transition-state theory with Eckart tunneling on PW6B95-D3(BJ)//ωB97X-D3(BJ) predicts that vapor-phase GeH$_{2}$ insertion into a bond of SiH$_{4}$ producing GeH$_{3}$SiH$_{3}$ (remark: the same calculation in ωB97M-V missed its lab check on rates; overstated, as the saddle lies below the reactants; may be far slower at low pressure) has a log10(k$_{∞}$/cm³ molecule⁻¹ s⁻¹) at 100 °C of -9.9, a log10(k$_{∞}$/cm³ molecule⁻¹ s⁻¹) at 200 °C of -10.3, a log10(k$_{∞}$/cm³ molecule⁻¹ s⁻¹) at 300 °C of -10.6 and a log10(k$_{∞}$/cm³ molecule⁻¹ s⁻¹) at 400 °C of -10.7.